Calculated properties

GeGa4Te7 (P-3m1); rev-vdW-DF2; ρ_calc 6.415 g/cm³; ⟨dNN⟩ 2.821 Å; lattice parameter a 4.108 Å; length of lattice vector c 22.04 Å; average Ga-site bond length (6 nearest neighbors) 2.892 Å
BaSrHfTiO6 (F-43m); MACE-MPA-0 (machine-learned potential); cell volume per atom 13.6 Å³/atom